Calculated properties

We ran r²SCAN with HSE06 band edges on a substitutional As impurity at the N site in monoclinic GaAl$_7$N$_8$ in #8 (ordered alloy, 2a site coordinated by 3 Al and 1 Ga at an average distance of 1.91 Å) (remark: a further charge may be stable; a charge may not be stable) and found that its most positive thermodynamically stable charge state is 6 e. When the reaction C=C + H2O → C(OH)-CH of one molecule with one C=C bond in hydrogen-containing amorphous carbon (36 at.% H, cell formula C$_{96}$H$_{54}$) (at one 1.35 Å bond picked for a low transition state, with the attacked C bonded to 3 C, and the double bond's other C to 3 C at angles of 109° and 115° to the bond) is calculated with r²SCAN+rVV10 (remark: barely checked against measurements; the glass is a bond-switching model; probably about 0.2 eV too low, to judge by coupled cluster on molecules), the transition-state energy relative to the gas-phase molecule and pristine glass is 1.64 eV and the E$_{act}$ with respect to the molecule's most favorable state next to the bond is 1.87 eV. We ran ωB97M-V//ωB97X-D3(BJ) on gaseous IrBr(CO)2 (name: bromodicarbonyliridium) and found that its lowest-energy spin multiplicity is 1. When the reaction Al-O + H2O → Al-OH + H-O of one molecule with one Al-O bond in HfAl$_2$O$_5$ in the amorphous state (for cleavage of an individual 1.71 Å Al–O bond chosen for a low-lying transition state, target Al bearing 4 O, departing O shared by 2 Al and 1 Hf at 123° and 128° to that bond) is calculated with r²SCAN+rVV10 (remark: not checked against measurements; a learned potential made the glass; other bonds change too; the search is unsure in glasses with a metal), the reactant complex energy with respect to the isolated molecule and the empty glass is -0.48 eV. We ran harmonic transition-state theory on optB88-vdW//rev-vdW-DF2 on the reaction Ti(NH3)Br2* → Ti(NH2)Br2* + H* on N/Ti-terminated TiN(100) (remark: the same calculation in rev-vdW-DF2 missed its lab check on barriers) and found that its log10(k$_f$/s⁻¹) at 200 °C is 6.5, its log10(k$_f$/s⁻¹) at 300 °C is 7.5, its log10(k$_f$/s⁻¹) at 400 °C is 8.2 and its log10 of the reverse reaction rate per site in s⁻¹ at unit coverages and 300 °C is 2.5. When 3-hexyne adsorbed on bare α-MoO3(010) (coverage 0.77 × 10¹⁴ cm⁻², molecular state) is calculated with HSE06-D3//r²SCAN+rVV10 (remark: electrons probably enter the slab's conduction band, so it's sensitive to the cell and method; a bond of the surface opens), the adsorption energy (negative if bound) is -1.39 eV. When atomic H adsorbed on GaN(0001), with H on three in four of the top Ga atoms (θ = 0.95 nm⁻²) is calculated with ωB97M-V//r²SCAN+rVV10 (remark: not checked against measurements; the slab has an unscreened polarization field; at best metastable, as a reacted form is lower in r2SCAN+rVV10; a bond of the surface opens), the adsorption energy (negative if bound) is -0.89 eV and the adsorption energy relative to ½ H$_2$ is 1.46 eV. We ran binary-encounter-Bethe (BEB) theory on Hartree-Fock orbitals with an ωB97M-V threshold on gaseous InFCl2 (name: dichlorofluoroindium) (remark: not checked against measurements) and found that its maximum total electron-impact ionization cross section is 9.99 Å² and its electron energy at the peak of the ionisation cross section is 84 eV. We ran DFT (r2SCAN) on an O atom (bonded to 4 In; to 3 In without the defect; 2.86 Å from the defect) at interstitial H (charge -1; as H on metal; nearest metals In at 1.9 Å, In at 2.0 Å, In at 2.8 Å, In at 2.8 Å and In at 3.3 Å) in amorphous In2O3 (remark: such values missed their lab check; a learned potential made the glass; usually not the lowest form at this charge) and found that its ¹⁷O quadrupolar coupling constant C_Q is -3.74 MHz and its electric field gradient asymmetry parameter is 0.80. When a Hf vacancy in ferroelectric orthorhombic hafnium dioxide (total magnetization (μB): 0 for q = -2, 1 for q = -3, metastable minimum for q = -3) is calculated with hybrid DFT (HSE06) (remark: a lower electronic state was found; one charge is never the lowest (negative U); one vibration describes it poorly; from an extrapolated curve; such values missed their lab check), the Huang–Rhys factor in charge state -3, starting from the geometry of charge state -2 is 94. When monoclinic (P21/c) ZrO2 with Y on 6.25% of the cation sites and compensating vacancies on 1.56% of the O sites (clamped to the polar phase's (001) plane at 0% biaxial strain, in its own lowest orientation, one quasi-random Zr30Y2O63 cell) is calculated with HSE06 on r²SCAN+rVV10 geometries (remark: not checked against measurements), the calculated band gap E$_g$ (counting any defect levels) is 5.18 eV. When SiCl$_2$ adspecies on the Si termination of Mo$_3$Si(110) is calculated with rev-vdW-DF2, the adsorption-induced change in zero-point energy is 0.04 eV, the net adsorbate charge (Bader partitioning of the electron density) is -0.29 e, the ΔΦ upon adsorption (1 adsorbate per 1.35 nm²) is 0.23 eV and the largest harmonic frequency of the adsorbed species is 533 cm^-1. When an O atom (bonded to 2 In and 2 Zn; 3.20 Å from the defect) at an O vacancy holding one H (charge -1; as H on metal; the missing O was bonded to 1 In, 2 Ga and 1 Zn; nearest metals Ga at 1.3 Å, In at 1.7 Å, Zn at 2.7 Å, Ga at 3.1 Å and Zn at 3.3 Å) in a-InGaZnO (In:Ga:Zn = 2:1:3) is calculated with DFT (r2SCAN) (remark: not checked against measurements; a learned potential made the glass; metals trap two of the electrons, and in HSE06 such forms are almost never as stable as charge +1; without the cell's charged background, about 0.2 eV higher per unit of positive charge; with the core hole its sign may differ), the O 1s XPS binding energy shift (initial-state approximation) referenced to the mean of all O sites in the defect-free film is 0.10 eV and the initial-state chemical shift of the O 1s XPS binding energy from the same atom's defect-free value is -0.26 eV. We ran DFT (r2SCAN) on cubic Ge (germanium) in #227 (under [100] uniaxial tensile stress) and found that its lateral strain normal to both the tensile axis and [010] at 30% elongation is -5.4 %. When a substitutional Ni atom in Si (silicon) (net spin moment: 1 μB for charge -1, 2 μB for charge -2) is calculated with DD-r²SCAN (remark: the spin is unsure), the generalized coordinate change ΔQ, charge states -1/-2 is 1.53 amu^½ Å and the maximum atomic displacement between charge states -1 and -2 is 0.09 Å. When the reaction OSiO* → SiO* + O* on Mo(321) is calculated with optB88-vdW//rev-vdW-DF2 (remark: not checked against measurements), the surface reaction energy ΔE, each adsorbate in its own cell is -0.81 eV. We ran rev-vdW-DF2 on the band of the rock of CH3 bonded to N (the 4th highest in wavenumber of 5 such; 4 modes per cell) at the reacting site after the step O-H* + SiMe2(NMe2)2 → O-SiMe(NMe2)2* + CH4 on OH-terminated α-cristobalite SiO$_2$(101) with 4.9 single Si-OH groups per nm² (computational cell 1.6 nm² in area) (remark: not checked against measurements; the product may have lower forms) and found that its I$_{IR}$ per cell (E ⊥ surface) is 210 km/mol. We ran ωB97X-D3(BJ) on gaseous InBr3(C2H4) (name: tribromo(ethylene)indium) and found that its zero-point vibrational energy is 1.525 eV. When the etch step (*N)(*O)2SiF + HF(g) → (*O)2SiF2 + *NH (HF breaking the Si-N back bond, with a neighbouring group of the surface as the proton's relay) on amorphous Si$_2$N$_2$O surface with 1.7 NH$_2$/nm², 3.4 OH/nm² and 3.4 NH/nm² (at the Si that starts bonded to F at 1.59, O at 1.62, O at 1.62 and N at 1.70 Å, whose 1.70 Å bond breaks, 1.18 nm² cell) is calculated with RPBE//r²SCAN+rVV10 (remark: not checked against measurements; one patch of a glass that a learned potential made; one site of one small amorphous model; the surface is metastable, as it has a lower form), the pre-reaction adsorption energy (negative = favorable) is -0.18 eV. We ran r²SCAN + Landauer transport on the N-doped (10-11)[1-210] symmetric tilt grain boundary in hcp Ru (interstitial solute, areal density 7.6 nm⁻²) (remark: this method missed its lab check on pure metals' clean boundaries) and found that its Δγ$_{GB}$ (specific resistance change from the clean GB) is 0.521 fΩ m², its areal resistance is 0.805 fΩ m², its average probability of electron reflection is 56.7 % and its Landauer G/A is 0.7043 ×10¹⁵ S/m². When Si$_3$Ge (space group P-4m2) with substitutional P occupying 2.08% of the Si sublattice (7.5×10²⁰ atoms/cm³) (ordered alloy, periodic array of neutral dopants, site beside 4 Si, at the undoped r2SCAN lattice, site symmetry -42m, no spin-orbit coupling) is calculated with LAK on r²SCAN geometries (remark: the same calculation in HSE06 missed its lab check; another form is close in energy, and other methods may prefer it), the calculated band gap change of the undoped host at the same electron concentration in a jellium background is 0.003 eV. When a Si atom (bonded to 4 O at 1.60 to 1.62 Å; 6.3 Å into the amorphous SiO2 from the interface) in a stack of amorphous La2O3 on amorphous SiO2 is calculated with HSE06 ΔSCF (remark: atoms' shifts narrowly missed their lab check; one small model of the interface; the frozen core made Si's shifts 12% too large in test molecules), the Si 2p chemical shift from the average binding energy in the bulk-like region of the amorphous SiO$_2$ is 0.03 eV. When the gas-phase ion-pair formation e⁻ + SiCpCl2 → SiCpCl⁺ + Cl⁻ + e⁻ is calculated with B2GP-PLYP-D3(BJ)//ωB97X-D3(BJ) (remark: not checked against measurements), the E$_{th}$ (thermochemical, 0 K) is 7.13 eV. We ran scalar-relativistic r²SCAN on the isolated neutral Br–In diatomic system (lowest-lying state found, rV(r)/(Z_1Z_2) in atomic units) (remark: not checked against measurements) and found that its Coulomb screening factor for atoms 2.2 Å apart is -0.000301. When the gas-phase dissociative ionization e⁻ + GaF3(NCMe) → GaF2(NCMe)⁺ + F + 2 e⁻ (NCMe: acetonitrile) is calculated with B2GP-PLYP-D3(BJ)//ωB97X-D3(BJ) (remark: not checked against measurements), the E$_{th}$ (thermochemical, 0 K) is 12.38 eV. When N on As's site next to a vacancy of As in zinc-blende GaAs in F-43m (charge 0, spin 1/2, about C1 symmetry, nucleus: Ga with 4 As at 2.45 to 2.46 Å, 4.08 Å from the atom with the most spin) is calculated with r²SCAN on HSE06 geometries (remark: this charge is never the stable one; the isotropic part lacks core polarization; in a test radical the isotropic part was over 25% off the all-electron value), the gallium-69 contact hyperfine constant is 78.6 MHz and the axial hyperfine coupling constant b of ⁶⁹Ga (with A∥ = a + 2b) is 5.24 MHz. When CH$_3$N_ads → CH$_2$N_ads + H_ads on aluminum-terminated theta-phase CuAl$_2$(001) is calculated with rev-vdW-DF2 (remark: not checked against measurements), the surface reaction energy ΔE, each adsorbate in its own cell is 0.79 eV. When a surface W atom (bonded to 10 W, and to 2 N of the adsorbate; level with the adsorbate-free surface's top heavy atom; one of 2 alike) beside intact adsorbed N2 on bare (110)-oriented tungsten surface (θ = 0.88 nm⁻²) is calculated with r²SCAN on r²SCAN+rVV10 geometries, the Bader charge on W in the ground state is 0.33 e and the final-state Bader charge of W, including the core-hole charge is -0.22 e. We ran r²SCAN-D4/SMD//B3LYP-D4 on aqueous Si-Ge scission with F⁻ as the etching species (SiH(GeH$_3$)F-GeH$_3$ cluster for SiGe) (1 M etchant, 3 more waters treated explicitly, associative channel) (remark: this method missed its lab check; the change with temperature is unreliable; ωB97M-V's barriers for Ge and SiGe are far above those from measured etch rates) and found that its log10(k$_{Eyring}$/s⁻¹) per bond at 80 °C with 1 mol/L etchant is 5.0. We ran DFT (r2SCAN) on an In atom (with a share of the trapped electrons; neighbours O at 2.13, 2.14, 2.17 and 2.52 Å; nearest metal Ga at 2.73 Å; 2.66 Å from the defect) at interstitial H (charge -1; as a hydroxyl; nearest metals Ga at 2.4 Å, Zn at 2.6 Å, In at 2.7 Å, In at 2.7 Å and Zn at 3.0 Å) in a-InGaZnO (In:Ga:Zn = 1:3:6) (remark: not checked against measurements; a learned potential made the glass; metals trap two of the electrons, and in HSE06 such forms are almost never as stable as charge +1; without the cell's charged background, about 0.2 eV higher per unit of positive charge; with the core hole its sign may differ) and found that its In 1s XPS binding energy shift (initial-state approximation) referenced to the mean of all In sites in the defect-free film is 0.08 eV and its initial-state chemical shift of the In 1s XPS binding energy from the same atom's defect-free value is 0.30 eV. When antipolar orthorhombic (Pbca) Hf0.5Zr0.5O2 with Ti on 6.25% of the cation sites (clamped to the polar phase's (111) plane at +1% biaxial strain, in its own lowest orientation, one quasi-random Hf15Zr15Ti2O64 cell) is calculated with r²SCAN+rVV10, the CN_eff(Ti) is 6.2, the average length of bonds to Ti is 2.048 Å, the CN_eff(Hf) is 6.8, the average length of bonds to Hf is 2.142 Å, the CN_eff(Zr) is 6.8 and the average length of bonds to Zr is 2.155 Å. We ran harmonic transition-state theory on optB88-vdW//rev-vdW-DF2 on the ligand-elimination step Ir(CH$_2$CHCH$_2$)* + O* → Ir* + CH$_2$CH(CH$_2$)O* on Ir(211) (remark: the same calculation in rev-vdW-DF2 missed its lab check on barriers; the saddle is only one stage's, and another may be higher; DFT didn't follow the whole path) and found that its log10(k$_f$/s⁻¹) at 200 °C, per site at unit coverages is -13.0, its log10(k$_f$/s⁻¹) at 300 °C, per site at unit coverages is -8.5, its log10(k$_f$/s⁻¹) at 400 °C, per site at unit coverages is -5.4 and its log10 of the reverse reaction rate per site in s⁻¹ at unit coverages and 300 °C is 3.5.